[DFT-r2SCAN] TiSi3C4 [Pmm2, No. 25], +0.5% biaxial strain parallel to (001): lattice constant a = 3.141 Å, lattice constant b = 6.353 Å, lattice constant c = 4.441 Å, density = 3.376 g/cm³, mean distance to the nearest neighbour = 1.907 Å, shortest distance from Ti to its first shell of neighbours = 2.011 Å